First-principles data

DFT (r2SCAN) predicts that Pd<sub>7</sub>In<sub>5</sub> (space group Immm) has a magnetization M of 0.00 μB/atom.
r2SCAN+rVV10 predicts that V<sub>6</sub>Si<sub>4</sub>O<sub>13</sub>F<sub>2</sub> (space group P-1) has a magnetization M of 0.00 μB/atom.
DFT (r2SCAN) gives LiCr2AlSi2 (space group P4mm) a magnetization M of 0.00 μB/atom.
r2SCAN+U predicts that GdNi<sub>3</sub>O<sub>6</sub> (space group C2/m) (remark: the magnetic order is undecided) has a magnetization M of 0.00 μB/atom.
r2SCAN+U predicts that WSiO4 (space group I41/a) has a magnetization M of 0.00 μB/atom.
r2SCAN+U predicts that Zn<sub>2</sub>Ti<sub>2</sub>O<sub>5</sub> (space group Cm) (remark: the magnetic order is undecided) has a magnetization M of 0.00 μB/atom.
r2SCAN+U gives La<sub>3</sub>TiO<sub>6</sub> (space group F-43m) a magnetization M of 0.10 μB/atom.
r2SCAN+rVV10 gives LiAuIn<sub>2</sub> (space group Fm-3m) a magnetization M of 0.00 μB/atom.
r2SCAN+rVV10 gives ScGe<sub>3</sub>As<sub>5</sub> (space group C2/m) a magnetization M of 0.00 μB/atom.
r2SCAN+U predicts that CrF<sub>2</sub> (chromium(II) fluoride) (space group P2<sub>1</sub>/c) has a magnetization M of 1.33 μB/atom.
r2SCAN+U predicts that Cu3ZnSi4O12 (space group Pmn21) (remark: the magnetic order is undecided) has a magnetization M of 0.05 μB/atom.
r2SCAN+rVV10 predicts that NaIn<sub>3</sub>Al<sub>4</sub>Se<sub>8</sub> (space group P1) has a magnetization M of 0.00 μB/atom.